crystal & system & method & remark & result \\
\hline
alpha-gallia & argon interstitial & DFT (r2SCAN) & the guest may have taken a host atom's site; this charge state isn't settled & QTAIM charge of the Ar atom with the defect in the +4 charge state 0.02 e \\
ceria (cerium(IV) oxide) & argon interstitial & DFT (r2SCAN) & - & QTAIM charge of the Ar atom with the defect in the 0 charge state 0.00 e \\
zinc-blende gallium(III) antimonide & argon interstitial & r2SCAN+rVV10 & - & QTAIM charge of the Ar atom with the defect in the 0 charge state -0.18 e \\